TiSi [Pnma], W impurity, rich limits set by the pure elements or spontaneous vacancies, ignoring other compounds by optB86b-vdW on r²SCAN geometries (remark: the same calculation in r2SCAN missed its lab check) → equilibrium activation energy for diffusion by the Ti vacancy mechanism, relative to its most stable site (Ti-rich limit) 6.91 eV, equilibrium E_a for Ti-vacancy-assisted diffusion from the ground-state site, Si-rich 5.37 eV